Formula; Symmetry; System; Theory; Remark; ²⁷Al Fermi contact coupling A_iso [MHz]; Axial part b of the aluminum-27 hyperfine interaction (A∥ = A_iso + 2b) [MHz]
α-aluminum(III) oxide; -; point defect Tc_Al, charge -1, spin 1/2, about C3 symmetry, nucleus: Al with 6 O at 1.84 to 2.02 Å, 2.76 Å from the atom with the most spin, mean of 3 alike; DFT-HSE06; the isotropic part lacks core polarization; 1.41; 0.68
wurtzite AlN; P63mc; Sc on Al's site next to a vacancy of N, charge +2, spin 1/2, about Cs symmetry, nucleus: Al with 3 N at 1.82 to 1.84 Å, 3.25 Å from the atom with the most spin, mean of 2 alike; DD-PBE0 on HSE06 geometries; the isotropic part lacks core polarization; 44.1; 12.6